Calculated properties

* Nb4VN5 [P-6m2], -1% biaxial strain in the (0001) plane: PBEsol strain normal to the (0001) plane 0.379 %
* rutile (titania), strained +1.5% in shear between [001] and [100]: GW (G0W0 from PBE) theoretical band gap 3.11 eV [experimental value: unstrained TiO2 (rutile, P42/mnm): band gap 3.0 eV (direct)]
* strontium aluminum tantalate [#123]: PBEsol (remark: doubtful: it includes the strain energy of another functional's geometry) formation energy -3.34 eV/atom
* Sc₂InGaO₆ [#146], [0001] axis strained uniaxially by -1%: PBEsol electron effective mass 0.39 m_e
* In₂GaPAs₂ [#115], under biaxial strain of +1% in the (001) plane: PBEsol lattice constant a 4.186 Å, lattice constant c 17.52 Å, density 5.195 g/cm³, mean distance to the nearest neighbour 2.524 Å, shortest distance from Ga to its first shell of neighbours 2.435 Å, longest distance from Ga to its first shell of neighbours 2.486 Å
* alpha-gallium(III) nitride: HSE06 theoretical band gap 2.76 eV [experimental value: band gap 3.39 eV (wurtzite, 298 K)]
* CoNiGe2 [Pmn21]: LDA volume 12.5 Å³/atom
* NiPt [#166], [0001] axis strained uniaxially by -1.2%: PBEsol lattice constant a 2.687 Å, lattice constant c 12.40 Å, density 16.30 g/cm³, mean distance to the nearest neighbour 2.584 Å, shortest distance from Ni to its first shell of neighbours 2.584 Å, longest distance from Ni to its first shell of neighbours 2.687 Å
* GaSb [F-43m], on the lattice of InSb: LDA longitudinal speed of sound in a polycrystal 3.263 km/s, transverse speed of sound in a polycrystal 2.231 km/s, elastic Debye temperature 224.0 K [experimental value: unstrained GaSb (F-43m): longitudinal speed of sound 4.26 km/s (298 K), transverse speed of sound 2.52 km/s; unstrained GaSb (zincblende, F-43m): Debye temperature 269 K (calorimetric, low-temperature limit)]
* Pb₁₁Bi [#25], [001] axis strained uniaxially by +1.6%: PBE theoretical band gap 0.00 eV
* ordered WGe₀.₅Si₀.₅ [#187]: r2SCAN volume 15.3 Å³/atom
* Sr2CeSnO6 [P4/mmm]: PBEsol theoretical band gap 2.38 eV
* Ba₂ZrRuO₆ [#225]: WC magnetic moment 0.20 μB/atom
* silicon-II: PBE lowest optical phonon at the zone centre (negative if imaginary) 130.2 cm⁻¹
* Nb2VN3 [Immm]: PBEsol volume 9.9 Å³/atom
* CoZn [#187], +2.25% equibiaxial strain in (0001), other strain components zero: r2SCAN density of states within about 0.2 eV of the Fermi level 0.674 states/eV per atom, mean Fermi velocity 4.156 10⁵ m/s, spin polarisation near the Fermi level -61.96 %, largest spin moment on one atom 1.848 μB
* SnGeSi₂O₈ [#71]: PBE electron effective mass 0.29 m_e
* ThC [Fm-3m], on the lattice of ThN: rVV10 density of states within about 0.2 eV of the Fermi level 0.576 states/eV per atom, mean Fermi velocity 5.065 10⁵ m/s, shear modulus (Hill average) 81.04 GPa, Young's modulus (Hill average) 211.4 GPa, elastic constant C11 304.4 GPa, elastic constant C12 117.8 GPa
* MnCoPt₂O₆ [#65]: r2SCAN largest spin moment on one atom 4.490 μB
* Ti₂TaAlRu₄ [#123]: PW91 density of states within about 0.2 eV of the Fermi level 0.192 states/eV per atom
* Pb₂HfNbO₆ [#123], [001] axis strained uniaxially by -1%: PBEsol lattice constant a 4.089 Å, lattice constant c 8.087 Å, density 9.601 g/cm³, mean distance to the nearest neighbour 2.191 Å, shortest distance from O to its first shell of neighbours 1.982 Å, longest distance from O to its first shell of neighbours 2.061 Å
* Na4Zn2CS2 [P4/mmm]: LDA density of states within about 0.2 eV of the Fermi level 0.297 states/eV per atom
* SbB2As3 [P-3m1]: PBE+D3(BJ) volume 17.5 Å³/atom
* TaNb₂VO₁₀ [#6], under biaxial strain of -1.5% in the (001) plane: PET-OMat-S+D3(BJ) (machine-learned potential) energy relative to the unstrained cell 4.125 meV/atom, mean in-plane stress, positive in tension -3.304 GPa